r2SCAN predicts that a neutral Co vacancy in Ba2UCoS6 (Fm-3m) (40-atom cell, from the pure elements) (remark: doubtful: it includes the strain energy of another functional's geometry) has a formation energy of 2.45 eV.
r2SCAN gives strontium yttrate (Cmcm) an average electron effective mass of 0.71 m₀.
LDA predicts that TiIrCuAl$_6$ (P4mm) has an electronic DOS in a window of about ±0.4 eV centered on the Fermi energy of 0.430 states/eV per atom.
PBEsol gives a (10-10)-oriented Ti$_6$CoS$_2$ surface (P-62m) (17.3 Å thick film) a work function of 3.67 eV.
PBEsol gives GaAlNP (Pmc21) a lowest zone-centre optic mode frequency (negative when imaginary) of 103.0 cm-1.
r2SCAN predicts that a (11-20)-oriented MgZn$_3$Se$_3$Te surface (R3m) (6.2 Å thick film) has a conduction band minimum below the vacuum level of 3.34 eV.
PBEsol predicts that a Vac$_{Ge}$[0] center (9-fold site) in ZrRh$_6$Ge$_4$ (P-6m2) (33-atom supercell) has an electronic DOS in a window of about ±0.4 eV centered on the Fermi energy of 0.578 states/eV per atom.
PET-OMAD-S+D3(BJ) (machine-learned potential) predicts that a sheet of InGaSe2 (P3m1) (3 layers) has an energy of cleavage of 0.49 J/m2.